DFT results

Q: What does DFT-LDA give for In4Ga3BAl2Sb10 (space group C2, monoclinic) (remark: doubtful: it includes the strain energy of another functional's geometry)?
A: The formation energy from the elements is -0.02 eV per atom.

Task: estimate the SCAN result for GaBSb2 (space group P3m1, trigonal) (remark: doubtful: it includes the strain energy of another functional's geometry).
Answer: formation energy from the elements 0.29 eV per atom

Task: estimate the PET-OMat-S (machine-learned potential) result for Zr4PtPd3Si3Ge (space group Pm, monoclinic).
Answer: formation energy from the elements -1.01 eV per atom

Q: What does SevenNet-0 (machine-learned potential) give for BiAlO3 (space group I4/mcm, tetragonal)?
A: The formation energy from the elements is -2.09 eV per atom.

Task: estimate the PET-OMat-S (machine-learned potential) result for TaAl12 (space group Im-3, cubic).
Answer: formation energy from the elements -0.07 eV per atom

Task: estimate the DFT (PBEsol) result for CoNiSi4 (space group R-3m, rhombohedral) (remark: doubtful: it includes the strain energy of another functional's geometry).
Answer: formation energy from the elements -0.55 eV per atom

Q: What does DFT (PBE) give for willemite-II Si3N4 (space group I-43d, cubic) (remark: doubtful: it includes the strain energy of another functional's geometry)?
A: The formation energy from the elements is -0.90 eV per atom.
Measurements on Si3N4 (phase not stated) find a formation enthalpy of -787.8 kJ/mol, or -1.166 eV/atom (298.15 K).

Task: estimate the PET-OMat-S (machine-learned potential) result for ordered PbS0.8Se0.2 (space group C2/m, monoclinic).
Answer: formation energy from the elements -0.55 eV per atom